MgTaAu2 [P4/mmm]; PBEsol; density of states within about 0.4 eV of the Fermi energy: 0.539 states/eV per atom; GH: 52.64 GPa; Hill-averaged Young's modulus: 140.2 GPa; elastic tensor component C11: 191.1 GPa; elastic tensor component C12: 104.4 GPa; elastic tensor component C13: 123.8 GPa